Computed values

[r2SCAN] C on O's site near the interface of amorphous HfO2 on amorphous In2O3, 6.4 Å into the amorphous In2O3 from interface 1 (remark: one site in one model; shallow levels aren't counted; includes a wider rearrangement of the stack): stable defect charge from VBM to CBM of amorphous In2O3 = 4 e